[PET-OMat-S (machine-learned potential)] monoclinic GaAlO3 (C2/m), -3% biaxial strain in the (001) plane: volume = 10.0 Å³ per atom
[DFT-PBE] tetragonal Ca2TiSnO6 (P4/mmm, tetragonal): volume = 12.6 Å³ per atom